First-principles data

1. Ge6SSeTe4 (Pm), neutral Se-on-Ge antisite (next to 1 S), 24-atom cell, from the pure elements: HSE06 (remark: doubtful: it includes the strain energy of another functional's geometry) formation energy E_f 0.8 eV
2. Zn₈S₄Se₃Te (P3m1, trigonal), neutral missing Se atom (site 2 of 3), 48 atoms per supercell, pure elements as reference: optB88-vdW (remark: doubtful: it includes the strain energy of another functional's geometry) formation energy E_f 3.3 eV
3. In5Bi2Te (Fmm2), neutral Bi vacancy, 32-atom cell, from the pure elements: LDA (remark: doubtful: it includes the strain energy of another functional's geometry) formation energy E_f 0.9 eV
4. ZrTi₂VSi₈ (Amm2, orthorhombic), neutral missing Si atom (next to 4 Si, 2 Ti and 2 V), 36 atoms per supercell, pure elements as reference: PBEsol formation energy E_f 0.9 eV
5. ordered Ti₅Ge₁.₅Si₁.₅ (P6̄2m, hexagonal), neutral missing Ti atom (5-fold site), 32 atoms per supercell, pure elements as reference: r2SCAN formation energy E_f 3.3 eV
6. ordered K₀.₄Li₀.₆Br (C2/m, monoclinic), neutral missing Br atom (site 2 of 3), 30 atoms per supercell, pure elements as reference: HSE06 (remark: doubtful: it includes the strain energy of another functional's geometry) formation energy E_f 4.3 eV
7. Pt₈Sb (I4/mmm, tetragonal), neutral missing Pt atom (next to 11 Pt and 1 Sb), Sb-rich case, periodic cell with 27 atoms: PET-OMat-S (machine-learned potential) formation energy E_f 0.7 eV
8. YTlP2Se6 (P21), neutral Se vacancy (site 2 of 6), 40-atom cell, from the pure elements: PBEsol formation energy E_f 0.7 eV
9. Ga₄Al₃P₃As₄ (R3m, rhombohedral), neutral missing As atom (site 3 of 4), 42 atoms per supercell, pure elements as reference: PBEsol (remark: doubtful: it relaxed to a cell whose proportions differ from the given one's by over 8%) formation energy E_f 3.6 eV
10. Hf4AuS8 (I-4m2), neutral Au interstitial, 26-atom cell, from the pure elements: OFR2 (remark: doubtful: it includes the strain energy of another functional's geometry) formation energy E_f 1.2 eV
11. CuH3NCl (I213), neutral N vacancy, 48-atom cell, from the pure elements: r2SCAN formation energy E_f 4.3 eV
12. Bi₂FeAlO₆ (R3̄, rhombohedral), neutral missing Bi atom, 40 atoms per supercell, pure elements as reference: r2SCAN (remark: not the ground state; doubtful) formation energy E_f 4.6 eV
13. Ca2MgPt4Sn3 (P-4m2), neutral Sn-on-Ca antisite, 30-atom cell, from the pure elements: PBEsol formation energy E_f 2.2 eV
14. Ga₆NPAs₄ (Cm, monoclinic), neutral missing Ga atom (site 4 of 6), 36 atoms per supercell, pure elements as reference: PET-MAD-S 1.6 (machine-learned potential) formation energy E_f 3.3 eV
15. Mo₄SSeTe₆ (Cm, monoclinic), neutral Se-on-Te antisite defect (site 3 of 6), 24 atoms per supercell, pure elements as reference: PET-OMat-S (machine-learned potential) (remark: doubtful: it includes the strain energy of another functional's geometry) formation energy E_f -0.6 eV
16. CdHg₄As₂I₄ (P2₁, monoclinic), neutral missing Hg atom (site 4 of 4), 44 atoms per supercell, pure elements as reference: MS1 (remark: doubtful: it includes the strain energy of another functional's geometry) formation energy E_f 2.4 eV
17. TaSi2C3 (Cm), neutral Si vacancy (site 4 of 4), 36-atom cell, from the pure elements: PBEsol (remark: doubtful: the cell isn't fully relaxed) formation energy E_f 3.3 eV
18. Mn4GaAl3 (Pmmm), neutral Mn vacancy (next to 8 Al and 4 Mn), 32-atom cell, from the pure elements: PBEsol formation energy E_f 1.3 eV
19. Rb₂H₂SeO₂Cl₄ (Cmc2₁, orthorhombic), neutral missing H atom (site 1 of 2), 44 atoms per supercell, pure elements as reference: LDA (remark: doubtful: it includes the strain energy of another functional's geometry) formation energy E_f 3.4 eV
20. ScInCrF₆ (C2, monoclinic), neutral missing F atom (site 3 of 3), 27 atoms per supercell, pure elements as reference: r2SCAN formation energy E_f 5.8 eV
21. Y2PbTe4 (P-1), neutral Te vacancy (4-fold site), 35-atom cell, from the pure elements: r2SCAN (remark: doubtful: it includes the strain energy of another functional's geometry) formation energy E_f 3.6 eV
22. HfTi3Si2C6 (P3m1), neutral Si-on-Ti antisite (site 3 of 3), 48-atom cell, from the pure elements: WC (remark: doubtful: it includes the strain energy of another functional's geometry) formation energy E_f 0.5 eV
23. HfTiSe₂Te₂ (P3̄m1, trigonal), neutral missing Te atom, 54 atoms per supercell, pure elements as reference: LDA (remark: doubtful: it includes the strain energy of another functional's geometry) formation energy E_f 2.9 eV
24. Ba₂HgAsSb (P1̄, triclinic), neutral missing Ba atom (3-fold site), 30 atoms per supercell, pure elements as reference: PBEsol formation energy E_f 4.4 eV